formula  symmetry  case  theory  formation energy per atom [eV atom⁻¹]
L21 Ni₂VAl  -  -  r2SCAN  -0.40
Co₄Ir₃  R3̄m  -  r2SCAN  0.05
Li₄CaP₂  R3̄m  -  r2SCAN  -0.97
ZrTiInN  P6₃mc  -  HSE06  -1.14
BaGaBi₂  Cccm  -  r2SCAN+rVV10  -0.55
TbNi₂Si₂  I4/mmm  -  r2SCAN  -0.88
LiPrTiO₄  P4/nmm  -  r2SCAN  -3.29
TiNb₃O₆  R3̄  -  r2SCAN  -2.79
PrRhBr  P3̄m1  -  r2SCAN+D4  -1.34
Ag8In8OTe7Se8  C2  -  HSEsol  -0.45
PbSn  F4̄3m  -  r2SCAN+rVV10  0.16
YZr₄N₅  I4/m  -  r2SCAN  -1.93
TaV₂C  P3̄m1  -  r2SCAN  -0.30
Ti₆CN  C2  -  r2SCAN  -0.73
Ca3Pd2AsP2  Cmcm  -  r2SCAN  -1.16
AuInSe2  Ibam  -  r2SCAN+rVV10  -0.44
MgZn₂Te₃  Imm2  -  r2SCAN+rVV10  -0.68
BeAl₂SiN₄  I4̄2m  -  r2SCAN+rVV10  -1.52
Nb₄₈Si₁₆C  P2  no spin  r2SCAN  -0.45
Rh₂ZnGe  Fm3̄m  -  r2SCAN  -0.52
Co₅Al₃  Cmmm  -  PBEsol  -0.39
SrRhSi2  P21/m  -  r2SCAN  -0.76
Mg₃PaN₄  P2/c  -  r2SCAN  -1.15
NbCo₂B₄  Immm  -  r2SCAN  -0.48
Cu₃ZnN  Pm3̄m  -  r2SCAN  0.28
Mg₃Rh₃Ga  I4mm  -  r2SCAN  -0.57
Ba₃Sc₂F₁₂  P4/mbm  -  r2SCAN+rVV10  -4.33
SrAl₂Te₄  P4/nbm  -  r2SCAN  -1.01
ZnZrNb2O8  P2  -  r2SCAN  -2.90
MnCoAl2  I4/mmm  -  PBEsol  -0.33
Sc₂OsAl  P4/mmm  -  r2SCAN  -0.56
Rb₂NpF₆  Cmcm  -  r2SCAN  -3.63